Crystal, Space group, Case, Theory, Remark, Result
PtNiGeSi, P4mm, "(110) surface, 7.0 Å film", DFT (PBE), doubtful, density of states within about 0.2 eV of the Fermi energy 0.274 states/eV per atom
TiNbCN (1 1 0) surface, P4/mmm, 4.3 Å film, DFT (PBEsol), -, density of states within about 0.2 eV of the Fermi energy 0.408 states/eV per atom
ZrCuSiAs (1 0 0) surface, P4/nmm, 7.3 Å film, DFT (PBEsol), -, density of states within about 0.2 eV of the Fermi energy 0.529 states/eV per atom
ordered Hf₀.₅Ti₀.₅Ge, Amm2, -, DFT-LDA, -, density of states within about 0.2 eV of the Fermi energy 0.458 states/eV per atom; mean carrier speed at the Fermi energy 4.091 10⁵ m/s
Ni₃P₂Cl₂ (0 1 0) surface, C2/m, 6.3 Å film, optB88-vdW, -, density of states within about 0.2 eV of the Fermi energy 0.453 states/eV per atom
half-Heusler LiInSn (1 1 0) surface, -, 9.4 Å film, DFT (PBEsol), doubtful, density of states within about 0.2 eV of the Fermi energy 0.076 states/eV per atom
NaBi, -, "(110) film, about 12 Å thick ({100} on the underlying cubic axes)", DFT-LDA, doubtful, density of states within about 0.2 eV of the Fermi energy 0.637 states/eV per atom
Cu₃Ni (1 1 1) surface, Pm-3m, 6.1 Å film, AM05, doubtful, density of states within about 0.2 eV of the Fermi energy 0.444 states/eV per atom
MoNbAs₂ (10-10) surface, P-3m1, 5.8 Å film, r2SCAN+SOC, -, density of states within about 0.2 eV of the Fermi energy 0.827 states/eV per atom
TiNbO4, Imm2, "(100) surface, 5.9 Å film", DFT-LDA, "doubtful: the average over energy may be far from the value at the Fermi level itself, and can even change the other way", density of states within about 0.2 eV of the Fermi energy 0.559 states/eV per atom
Cu, -, "(111) film, about 10 Å thick, with Ni for the outermost Cu", DFT-LDA, -, density of states within about 0.2 eV of the Fermi energy 0.999 states/eV per atom
RhGe, Pnma, "(100) surface, 11.3 Å film", DFT (PBE), -, density of states within about 0.2 eV of the Fermi energy 0.589 states/eV per atom
indium monobismuthide (1 0 0) surface, P4/nmm, 12.2 Å film, DFT-LDA, doubtful, density of states within about 0.2 eV of the Fermi energy 0.458 states/eV per atom
IrCuAl₄, I422, -, DFT (PBE), -, density of states within about 0.2 eV of the Fermi energy 0.386 states/eV per atom
NbSnS2Se2, Pm, "sheet, 2 layers", r2SCAN+rVV10, -, density of states within about 0.2 eV of the Fermi energy 0.371 states/eV per atom
ZrTa₂C₃ (10-10) surface, P-3m1, 8.3 Å film, vdW-DF-cx, -, density of states within about 0.2 eV of the Fermi energy 0.335 states/eV per atom
tungsten silicide, -, "(001) film, about 12 Å thick", PW91, -, density of states within about 0.2 eV of the Fermi energy 0.518 states/eV per atom
MnNiSe2, R3m, "sheet, 4 layers", rev-vdW-DF2, -, density of states within about 0.2 eV of the Fermi energy 0.525 states/eV per atom; degree of spin polarisation around EF 47.15 %; max. atomic spin moment ms 3.185 μB
NiZnAl₂, P2₁/m, -, BLYP, -, density of states within about 0.2 eV of the Fermi energy 0.315 states/eV per atom
MoP, P-6m2, "(11-20) surface, 9.6 Å film", DFT (PBEsol), -, density of states within about 0.2 eV of the Fermi energy 0.892 states/eV per atom
D023-ZrGa₃ (1 0 0) surface, -, 10.0 Å film, DFT (PBE), -, density of states within about 0.2 eV of the Fermi energy 0.404 states/eV per atom
WP2, Cmc21, "(010) surface, 11.2 Å film", rev-vdW-DF2, -, density of states within about 0.2 eV of the Fermi energy 0.392 states/eV per atom
Pd₄Se (0 0 1) surface, P-42₁c, 8.5 Å film, DFT (PBEsol), -, density of states within about 0.2 eV of the Fermi energy 0.719 states/eV per atom
Cu6Zn, R-3m, -, WC, -, density of states within about 0.2 eV of the Fermi energy 0.274 states/eV per atom